{"formula": "Ga2GeSiO7", "sg": "Cm", "case": "constrained to the In2GeSiO7 lattice", "xc": "DFT-PBEsol", "calculated E_g (direct) [eV]": 1.785}
{"formula": "Rb5CuSe3", "sg": "P-62m", "case": "+3% equibiaxial strain in (11-20)", "xc": "DFT-r2SCAN", "total energy per atom referenced to zero strain [meV/atom]": 3.630, "half-trace of the in-plane stress tensor (compression negative) [GPa]": 0.468}